DFT results

Task: estimate the r²SCAN result for NaScHfSe4 in P21/m.
Answer: density 5.05 g/cm³, decomposition energy ΔEd (compound minus competing phases) 4 meV per atom and E_coh 4.80 eV atom⁻¹

Task: estimate the r²SCAN+U result for MgFeO2 in Pmmn.
Answer: density 4.77 g/cm³ and decomposition energy ΔEd (compound minus competing phases) 22 meV per atom

Task: estimate the r²SCAN result for Cs2SrTi2O6 in I4/mmm.
Answer: density 4.92 g/cm³, decomposition energy ΔEd (compound minus competing phases) 100 meV per atom and E_coh 5.59 eV atom⁻¹

Q: What does r²SCAN give for Li8Ga in I4/mmm?
A: The density is 1.25 g/cm³, the decomposition energy ΔEd (compound minus competing phases) is 17 meV per atom, the E_coh is 1.81 eV atom⁻¹ and the D(EF) is 0.44 per eV per atom.